DFT results

| formula | symmetry | case | method | remark | result |
|---|---|---|---|---|---|
| (010) La3NSeTe surface | #11 | film 4.2 angstroms in thickness | r2SCAN+SOC | - | work function 2.28 eV |
| Mg2VI6 | P-31m | sheet, 2 layers | r2SCAN+D3(BJ) | doubtful | directionally averaged hole effective mass (harmonic mean) 2.480 m_e |
| CoNi2Si5W | #156 | - | PBEsol | - | bulk modulus B 185 GPa |
| (110) AlCu8 surface | #139 | film 10.8 angstroms in thickness | PBEsol | - | work function 4.58 eV |